Compound  Symmetry  Functional  Remark  Calculated lowest direct band-to-band transition energy minus band gap in DD-RSH-CAM [eV]
BaHfF6  Cmme, orthorhombic  DD-RSH-CAM with spin-orbit coupling  -  0.12
Sr2Bi2S5  P-3m1, trigonal  DD-RSH-CAM with spin-orbit coupling  -  0.00
LuGaO3  P63cm  DD-RSH-CAM with spin-orbit coupling  -  0.06
BeCN2  I-4m2, tetragonal  DD-RSH-CAM  -  0.42
Zr2O(PO4)2  Cmce, orthorhombic  DD-RSH-CAM with spin-orbit coupling  -  0.14
LiNbO3-type ZnSnO3  R3c  DD-RSH-CAM with spin-orbit coupling  -  0.03
Mg5CdS6  C2/m, monoclinic  DD-RSH-CAM with spin-orbit coupling  -  0.01
In2Si2O7  C2/m, monoclinic  DD-RSH-CAM with spin-orbit coupling  -  0.19
Ga2TeSe2  Cc, monoclinic  DD-RSH-CAM with spin-orbit coupling  -  0.00
Ca3Ga2N4  C2/c, monoclinic  DD-RSH-CAM with spin-orbit coupling  -  0.00
Ba2MgTe3  Pnma, orthorhombic  DD-RSH-CAM with spin-orbit coupling  -  0.00
Ca3Ti2O7  Cmc21  DD-RSH-CAM  -  0.06
Al4SiO8  C2/m, monoclinic  DD-RSH-CAM  -  0.05
Ba3La4O9  Cc, monoclinic  DD-RSH-CAM with spin-orbit coupling  -  0.00
chalcopyrite LiAlTe2  -  DD-RSH-CAM with spin-orbit coupling  -  0.00
Ag2GeS3  P21/c, monoclinic  DD-RSH-CAM with spin-orbit coupling  -  0.19
Sn2O3  R-3  DD-RSH-CAM with spin-orbit coupling  -  0.35
Ge2SiO6  Ibam, orthorhombic  DD-RSH-CAM with spin-orbit coupling  -  0.03
monoclinic Ga2O3  -  DD-RSH-CAM with spin-orbit coupling  -  0.00
AgMg2InS4  Pmn21, orthorhombic  DD-RSH-CAM with spin-orbit coupling  -  0.00
Ba3Ho2O6  I4/mmm, tetragonal  DD-RSH-CAM  4f levels left out  0.00
Pr2Zr2O7  Fd-3m  DD-RSH-CAM  4f levels left out  0.09
Ba3ZnNb2O9  P-3m1, trigonal  DD-RSH-CAM with spin-orbit coupling  -  0.22
MgSiAsP  I212121, orthorhombic  DD-RSH-CAM with spin-orbit coupling  -  0.00